Calculated properties

With GGA-PBE, we obtain for the (110) surface of B19 MoIr (Pmma) (4.7 Å film) a DOS near EF (about ±0.2 eV) of 0.964 states/eV per atom.

With DFT-LDA, we obtain for alpha-InCuSe2(110) (slab thickness = 6.1 Å) (remark: doubtful: it includes the strain energy of another functional's geometry) a surface energy per unit area of 0.53 J m-2.